DFT results

r2SCAN meta-GGA run on Ta at the Σ11 (113)[1-10] symmetric tilt grain boundary in bcc Mo, substituting for Mo 3.8 Å from the boundary plane, one solute atom per 0.99 nm² (remark: this method missed its lab check) finished: segregation energy from a substitutional site in bulk Mo (negative if bound) = 0.06 eV